Computed values

We ran HSE06 on Zn<sub>2</sub>AuZr (Fm-3m) and found that its K<sub>0</sub> is 123 GPa.
When ordered Ge<sub>0.375</sub>Si<sub>0.625</sub> (I-42m) is calculated with r2SCAN, the volume is 21.0 Å3/atom.
We ran PBEsol on MoPt2Ni (P4/mmm) and found that its K<sub>0</sub> is 274 GPa.
When Al<sub>2</sub>InAs<sub>3</sub> (I-4m2) (same cell size and shape as InAl<sub>2</sub>P<sub>3</sub>) is calculated with r2SCAN, the lowest zone-centre optic mode frequency (negative when imaginary) is 53.61 cm⁻¹.